Simulation summary

Task: estimate the PBEsol result for a Mg₂InN(112̄0) slab in No. 194 (6.4-Å-thick slab) (remark: doubtful: the cells may differ in a second way, such as a distortion that only some of them made, so their differences needn't come from the stated change).
Answer: surface energy 1.16 J/m²

Q: What does PET-OMat-S (machine-learned potential) give for a FePdNi(1 0 0) slab in No. 107 (5.2-Å-thick slab)?
A: The surface energy is 1.93 J/m².

Task: estimate the r²SCAN result for an Ag₂Al(1 0 0) slab in No. 15 (3.5-Å-thick slab).
Answer: surface energy 1.14 J/m²

Experimentally, Au (Fm-3m) has a mean surface energy of 1.4 J/m² (solid-vapor).
Q: What does r²SCAN give for the (11-20) surface of hcp Au in P63/mmc (5.7 Å film)?
A: The surface energy is 1.00 J/m².

Task: estimate the mBEEF result for the (100) surface of Fe2Pt3 in Fdd2 (9.2 Å film) (remark: doubtful: it includes the strain energy of another functional's geometry).
Answer: surface energy 1.44 J/m²

Q: What does TM give for a BaCuGe₃(1 0 0) slab in No. 107 (9.0-Å-thick slab) (remark: doubtful: it includes the strain energy of another functional's geometry)?
A: The surface energy is 0.83 J/m².

Task: estimate the r²SCAN+SOC result for an ordered Cd₀.₈Hg₀.₂S₀.₈Se₀.₂(1 0 0) slab in No. 44 (8.3-Å-thick slab) (remark: doubtful: it includes the strain energy of another functional's geometry).
Answer: surface energy 0.39 J/m²

Q: What does r²SCAN+rVV10 give for a NiHfAs₂(0 0 1) slab in No. 62 (6.5-Å-thick slab)?
A: The surface energy is 1.45 J/m².

Q: What does r²SCAN give for an Al₂S₃(1 0 0) slab in No. 12 (14.9-Å-thick slab)?
A: The surface energy is 0.23 J/m².

Task: estimate the LDA result for a NiZn₂Al₆(101̄0) slab in No. 189 (17.9-Å-thick slab) (remark: doubtful: it includes the strain energy of another functional's geometry).
Answer: surface energy 1.08 J/m²

Task: estimate the vdW-DF-cx result for a MoRu(1 0 0) slab in No. 5 (7.0-Å-thick slab) (remark: doubtful: it includes the strain energy of another functional's geometry).
Answer: surface energy 3.35 J/m²

Task: estimate the PBEsol result for a Ca₂W₂N₅(0 0 1) slab in No. 12 (11.4-Å-thick slab).
Answer: surface energy 0.78 J/m²